Computed values

According to r2SCAN+rVV10, K2BrClF2 [Cmcm] has a density of 2.14 g/cm³ and an energy above competing phases of 73 meV/atom. According to r2SCAN meta-GGA, Zr4RhCu [I422, tetragonal] has a net magnetic moment of 0.00 μB/atom. At the r2SCAN+D4 level, TiH2Se3 [P2_1, monoclinic] shows a formation energy of -0.61 eV/atom. At the r2SCAN meta-GGA level, GeSiO4 [Cmmm] shows a density of 5.35 g/cm³ and a cohesive energy of 5.64 eV/atom. At the r2SCAN meta-GGA level, chalcopyrite ZnGeN2 shows a density-of-states mass of the electrons of 0.19 mₑ, an electron mass in the lightest direction of 0.19 mₑ, an electron mass in the heaviest direction of 0.20 mₑ, an electrons' distance to the next band at their edge of 1.61 eV, a density-of-states mass of the holes of 0.94 mₑ and a hole mass in the lightest direction of 0.61 mₑ. At the r2SCAN meta-GGA level, TiOsP [P-62m] shows a share of sunlight that a flat surface absorbs of 46 %, a plasmonic quality −ε1/ε2 at 450 nm of 0.00, a reflectance at 450 nm of 53 % and a contrast of the reflectance between polarisations at 450 nm of 10 points. At the HSE06 hybrid DFT level, OsTeS [P2_13, cubic] shows a calculated least direct gap of 1.12 eV. According to HSE06 hybrid DFT, cubic perovskite CsCaI3 has a calculated least direct gap of 5.08 eV. According to rev-vdW-DF2, LiBeN [Pbcm] has a net magnetic moment of 0.00 μB/atom. According to r2SCAN+rVV10, InNb2S4 [R-3m, rhombohedral] has a volume of 19.9 Å³/atom. According to r2SCAN+rVV10, ordered CsBr2.25Cl0.75 [Pmn2_1, orthorhombic] has a net magnetic moment of 0.00 μB/atom. At the r2SCAN+U+V (U and V by linear response) level, infinite-layer SrFeO2 (element: Fe) shows a largest moment of an atom by r2SCAN+U+V of 3.39 μB. According to r2SCAN+rVV10, HgSbS3 [P-1, triclinic] has a density of 5.70 g/cm³, an energy above competing phases of 67 meV/atom and a cohesive energy of 2.73 eV/atom. According to r2SCAN meta-GGA, ordered Sr0.5Ca1.5NBr [Pm, monoclinic] has a volume of 21.4 Å³/atom. At the r2SCAN meta-GGA level, NbOsB3 [Cmcm, orthorhombic] shows a share of sunlight that a flat surface absorbs of 40 %, a plasmonic quality −ε1/ε2 at 450 nm of 0.00, a reflectance at 450 nm of 53 % and a contrast of the reflectance between polarisations at 450 nm of 10 points. According to r2SCAN+rVV10 with independent particles and HSE06's gap, at long wavelengths, LiAgGe2Te3 [R3m, rhombohedral] (gap: HSE06, wavelength: 589, thickness: 500) has a long-wave refractive index by independent particles of 4.91 and a long-wave birefringence by independent particles of 0.547.